DFT results

AlZnNb (Imma, #74), (110) facet, half a layer of Nb termination above ZnAl; r²SCAN; γ_surf 2.2 J m⁻²
Sn2SrSe3 (Immm, #71), (103) facet, Sn2SrSe3 termination above Sn2SrSe3; r2SCAN+rVV10; azimuthally averaged tensile surface stress 0.0 N/m